Calculated properties

| Crystal | Case | Theory | Remark | Initial-state O 1s binding-energy shift (relative to its element's mean in the defect-free film) [eV] | Initial-state O 1s binding-energy shift (relative to the same atom without the defect) [eV] |
|---|---|---|---|---|---|
| amorphous InGaZnO4 generated with a cooling rate of 3 K/ps | O atom (bonded to 1 In, 1 Ga and 2 Zn; 3.32 Å from the defect) at interstitial H (charge -1; as a hydroxyl; nearest metals Zn at 2.3 Å, Zn at 2.6 Å, Zn at 2.6 Å, In at 2.7 Å and Zn at 2.9 Å) | r2SCAN | not checked against measurements; a learned potential made the glass; metals trap two of the electrons, and in HSE06 such forms are almost never as stable as charge +1; includes a lasting rearrangement of the glass; without the cell's charged background, about 0.2 eV higher per unit of positive charge; with the core hole its sign may differ | -0.04 | -0.04 |